r2SCAN run on TiRhPt6BeSi (Cmmm) finished: net magnetic moment μ = 0.0 μB per atom
evGW0 from r²SCAN run on Mg2BeN2 (R-3m) finished: minimum vertical QP gap in eigenvalue-only self-consistent GW with fixed W (evGW0) = 4.07 eV
r²SCAN+rVV10 run on K2HfTe2Cl (P-3m1) (remark: the magnetic order is undecided) finished: net magnetic moment μ = 0.0 μB per atom
r²SCAN+rVV10 run on MgBi2 (R3m), no spin finished: density = 7.94 g/cc, cohesive energy = 2.39 eV atom⁻¹, Fermi-level density of states = 0.075 per eV per atom
DD-r²SCANH with spin-orbit coupling run on Lu2S3 (R-3c) finished: lowest direct band-to-band transition energy minus band gap in DD-r2SCANH = 0.35 eV
r2SCAN run on Be16BC7 (Fm-3m) finished: density = 2.41 g/cc, energy above the lowest-energy combination of other phases = 40 meV per atom, cohesive energy = 5.23 eV atom⁻¹, Fermi-level density of states = 0.10 per eV per atom
r2SCAN run on Hg2SiSe4 (I-42m) finished: enthalpy of formation = -0.4 eV atom⁻¹
r2SCAN run on CsLaNi3Hf2Te6 (P31m) finished: density = 5.68 g/cc, energy above the lowest-energy combination of other phases = 80 meV per atom, cohesive energy = 4.43 eV atom⁻¹